Computed values

We ran revTPSS on ZrVSe2Te2 (No. 10) (using the ZrHfSe2Te2 cell parameters) and found that its magnetic moment is 0.20 μB per atom. When Ca2La4CoNi3 (No. 8) ((001)-plane biaxial strain: -1%) is calculated with HSE06, the density of states within about 0.2 eV of the Fermi level is 0.667 states/eV per atom, the energy relative to the unstrained cell is 1.466 meV/atom and the mean in-plane stress, positive in tension is -0.876 GPa. When MgCuAl (No. 74) (at p = 10 GPa) is calculated with r2SCAN, the volume is 14.2 Å³ per atom. When Cs2PbF6 (No. 164) (at p = 6 GPa) is calculated with PBEsol (remark: without LO-TO splitting), the highest zone-center phonon is 514 cm⁻¹.